First-principles data

ωB97X-D3(BJ) run on reaction of WOF4 with CH3OH to form WO(CH3O)F3 and HF in the gas phase finished: distance between the newly bonded W and O atoms in the first product = 1.84 Å, Mayer bond order of the new W-O bond in the first product = 1.18, first product's Hirshfeld charge on tungsten = 0.95 e, r_H–F (new bond in product 2) = 0.93 Å, H-F Mayer BO (bond formed, product 2) = 0.97